First-principles data

Ca₂PtAu in Amm2, #38, (010) surface, 5.8 Å film
functional: DFT (PBEsol)
γ_surf: 1.01 J/m2

Ca₂PF in Pmmn, #59, (010) surface, 8.5 Å film
functional: SevenNet-l3i5 (machine-learned potential)
γ_surf: 0.68 J/m2

MgSc₂Ir in P4/mmm, #123, (110) surface, 8.8 Å film
functional: DFT (PBEsol)
γ_surf: 1.20 J/m2

YPd₂ZnGa₂ in P3̄m1, #164, (112̄0) surface, 6.4 Å film
functional: PET-OMat-S (machine-learned potential)
γ_surf: 1.09 J/m2

CoPdNi₄ in P3m1, #156, (112̄0) surface, 5.1 Å film
functional: r2SCAN meta-GGA
remark: doubtful: it includes the strain energy of another functional's geometry
γ_surf: 2.11 J/m2

BaRhPd2Ga4 in R-3m, (11-20) surface, 10.6 Å film
functional: DFT (PBEsol)
γ_surf: 1.01 J/m2

YbZnSn in P63mc, (10-10) surface, 11.9 Å film
functional: r2SCAN meta-GGA
remark: doubtful
γ_surf: 1.27 J/m2

Ba₂Si in Pnma, #62, (001) surface, 5.0 Å film
functional: DFT (PBEsol)
γ_surf: 0.37 J/m2

Ba₃In₂Ge₂ in Immm, #71, (100) surface, 11.2 Å film
functional: PET-OMat-S (machine-learned potential)
γ_surf: 0.53 J/m2

AgSbS₂ in P4mm, #99, (100) surface, 11.0 Å film
functional: DFT (PBEsol)
γ_surf: 0.19 J/m2

In₃Sn in Pm3̄m, #221, (111) surface, 5.4 Å film
functional: PET-OMat-S (machine-learned potential)
γ_surf: 0.33 J/m2

gamma-MoNi₃, (001) surface, 4.4 Å film
functional: EAM (force field)
γ_surf: 1.73 J/m2

CsZnAs in P6̄m2, #187, (112̄0) surface, 10.6 Å film
functional: PBEsol+D3
remark: doubtful: it includes the strain energy of another functional's geometry
γ_surf: 0.48 J/m2

Fe₅Ir in P4/mmm, #123, (101) surface, 8.0 Å film
functional: r2SCAN+rVV10
remark: doubtful: it includes the strain energy of another functional's geometry
γ_surf: 2.97 J/m2

InGa₅N₆ in C2, #5, (100) surface, 4.9 Å film
functional: PET-OMat-S+D3(BJ) (machine-learned potential)
γ_surf: 2.04 J/m2

Nb₄Rh in R3̄m, #166, (112̄0) surface, 9.1 Å film
functional: HISS
remark: doubtful: it includes the strain energy of another functional's geometry
γ_surf: 2.55 J/m2

LiCdInSe₃ in Cm, #8, (010) surface, 6.3 Å film
functional: HSE06 hybrid DFT
γ_surf: 0.38 J/m2

MgHg₂ZnS₄ in R3m, #160, (112̄0) surface, 10.1 Å film
functional: AM05
remark: doubtful: it includes the strain energy of another functional's geometry
γ_surf: 0.36 J/m2

IrIn₂ in Fm3̄m, #225, (110) surface, 4.5 Å film
functional: PET-OMat-S (machine-learned potential)
γ_surf: 0.91 J/m2

La₆AlTe₂ in P6̄2m, #189, (101̄0) surface, 7.5 Å film
functional: DFT (PBEsol)
γ_surf: 0.83 J/m2

Au3Ag5 in I-4m2, (100) surface, 6.1 Å film
functional: r2SCAN meta-GGA
γ_surf: 1.07 J/m2

CrIr in P4/mmm, #123, (101) surface, 4.3 Å film
functional: HSE06 hybrid DFT
remark: doubtful: it includes the strain energy of another functional's geometry
γ_surf: 2.56 J/m2

Pb₃SnS₃Se in R3m, #160, (112̄0) surface, 4.2 Å film
functional: DFT-LDA
remark: doubtful: it includes the strain energy of another functional's geometry
γ_surf: 0.32 J/m2

CrCo5Ga4 in P4/mmm, (110) surface, 6.0 Å film
functional: PET-OMat-S (machine-learned potential)
γ_surf: 1.56 J/m2

Sr₄Mg₃Ag in P4/mmm, #123, (110) surface, 11.4 Å film
functional: DFT-LDA
remark: doubtful: it includes the strain energy of another functional's geometry
γ_surf: 0.73 J/m2

TaWSi in Ima2, #46, (010) surface, 12.0 Å film
functional: r2SCAN+rVV10
remark: doubtful: it includes the strain energy of another functional's geometry
γ_surf: 3.49 J/m2

LuZnSn₂ in P4/nmm, #129, (100) surface, 8.5 Å film
functional: r2SCAN meta-GGA
γ_surf: 0.91 J/m2

LaIrIn₄ in Pmma, #51, (001) surface, 7.4 Å film
functional: r2SCAN meta-GGA
γ_surf: 0.95 J/m2

MgIr₂O₆ in P4₂/mnm, #136, (001) surface, 18.5 Å film
functional: MACE-MPA-0 (machine-learned potential)
γ_surf: 1.66 J/m2

MgY₂F₈ in C2/m, #12, (001) surface, 12.9 Å film
functional: SevenNet-0 (machine-learned potential)
γ_surf: 0.64 J/m2

Sc₃Pd₂Zn in P4/mmm, #123, (110) surface, 4.7 Å film
functional: r2SCAN meta-GGA
γ_surf: 1.33 J/m2

Fe₂PtPd in P4/mmm, #123, (110) surface, 3.8 Å film
functional: PET-OMat-S (machine-learned potential)
γ_surf: 1.95 J/m2